compound; case; theory; remark; enthalpy change from the free reactants at 298 K [kJ/mol]
the reactant complex of the gas-phase protolysis Ta(CH3O)(CH3)3Cl + CH3OH → Ta(CH3O)2(CH3)3 + HCl; singlet; PW6B95-D3(BJ)//ωB97X-D3(BJ); not checked against measurements; -25.7
the product complex of the gas-phase reaction Ru(cyclo[CHCHCHCHN])(EtCp) + Si(NH2)4 → Ru(cyclo[CHCHCHCHN])(NHSi(NH2)3) + EtCpH; "singlet; second reactant: a molecular model of an amino group; surface modeled: silicon nitride; EtCpH: 1-ethylcyclopentadiene"; PBE0-D3(BJ)//ωB97X-D3(BJ); not checked against measurements; 144.4
reactant-complex minimum on the gas-phase potential energy surface for the silylation RhCl3 + SiH2Cl2 → Rh(SiHCl2)Cl2 + HCl; multiplicity: singlet; r2SCAN-D4//ωB97X-D3(BJ); "not checked against measurements; a ground state's spin is unsure"; -79.1
reactant-side complex (gas-phase protolysis, Al(CH3O)(CH3)2 + CH3OH → Al(CH3O)2(CH3) + CH4); multiplicity: singlet; r2SCAN-D4//ωB97X-D3(BJ); not checked against measurements; -84.8
pre-reactive complex for gas-phase ligand exchange between HfH2F2 and BH3 to form HfH3F and BH2F; multiplicity: singlet; ωB97M-V//ωB97X-D3(BJ); not checked against measurements; -212.4
intermediate of the gas-phase reaction CoCp(CO)2 + Si(OCH3)(OSiH3)3 → Co(CH3O)(CO)2 + Si(OSiH3)3(cyclo[CHCHCHCHCH]); "singlet, with both the old and the new bonds; second reactant: a molecular model of a methoxy group; surface modeled: silica"; ωB97M-V//ωB97X-D3(BJ); not checked against measurements; 178.0
intermediate of the gas-phase ligand exchange Pt(acac)2 + SiH(CH3)3 → PtH(acac) + Si(CH3)3(OC(CH3)(CHC(CH3)(O))); "singlet, whose only reacting bonds are the old Pt-O and the new Pt-H; acac: acetylacetonate"; PBE0-D3(BJ)//ωB97X-D3(BJ); not checked against measurements; -50.8
ligand-transfer intermediate in the gas-phase reaction CoCl2 + SiH2Cl2 → CoHCl + SiHCl3; quartet, with both the old and the new bonds, off the path; PBE0-D3(BJ)//ωB97X-D3(BJ); not checked against measurements; 26.8
intermediate of the gas-phase ligand exchange Rh(acac)(cod) + Al(CH3)2Cl → Rh(cod)Cl + Al(acac)(CH3)2; "singlet, with both the old and the new bonds; acac: acetylacetonate, cod: 1,5-cyclooctadiene"; PBE0-D3(BJ)//ωB97X-D3(BJ); not checked against measurements; -100.1
reactant complex of the gas-phase ligand exchange Cu(P(CH3)3)(acac) + Si2H6 → CuH(P(CH3)3) + CH3C(O)CHC(CH3)OSiH2SiH3; "singlet; acac: acetylacetonate"; r2SCAN-D4//ωB97X-D3(BJ); not checked against measurements; -25.8
exit-channel complex of the gas-phase IrF6 + Ga(CH3)3 → Ir(CH3)F5 + Ga(CH3)2F ligand exchange; total spin 3/2; ωB97M-V//ωB97X-D3(BJ); "not checked against measurements; strong spin-orbit coupling is left out"; -355.7
reactant-side complex (gas-phase protolysis, WO(CH3O)2F2 + CH3OH → WO(CH3O)3F + HF); multiplicity: singlet; PBE0-D3(BJ)//ωB97X-D3(BJ); not checked against measurements; -61.7
intermediate of the gas-phase ligand exchange MoHCp(CO)3 + AlCl3 → MoHCl(CO)3 + AlCpCl2; S = 0, new bonds formed and old bonds not yet broken; r2SCAN-D4//ωB97X-D3(BJ); not checked against measurements; 10.4
reactant complex of the gas-phase insertion MoHCp(CO)3 + SiH2 → Mo(SiH3)Cp(CO)3; multiplicity: singlet; PW6B95-D3(BJ)//ωB97X-D3(BJ); not checked against measurements; -70.4
exit-channel complex of the gas-phase Ni(CH2CHCH2)2 + GeH4 → NiH(CH2CHCH2) + GeH3CH2CHCH2 ligand exchange; multiplicity: singlet; PW6B95-D3(BJ)//ωB97X-D3(BJ); not checked against measurements; 16.5
the reactant complex of the gas-phase protolysis Nb(NH2)3Cl2 + NH3 → Nb(NH2)4Cl + HCl; singlet; ωB97M-V//ωB97X-D3(BJ); not checked against measurements; -82.8